Computed values

crystal	symmetry	case	theory	result
CuBeGaSe₃	Cm, #8	-	r²SCAN	temperature derivative of the conduction band minimum energy at 300 K without thermal expansion -0.22 meV/K; fixed-lattice zero-point renormalisation of the conduction band edge -34 meV; conduction band edge shift at 300 K (fixed lattice) -82 meV
Cu₂HgSnSe₂S₂	Fmm2, #42	holes	HSE06 + spin-orbit coupling	maximum S²σ/τ at 300 K for abs(S) ≥ 100 μV/K 11 ×10¹⁰ W/(m K² s)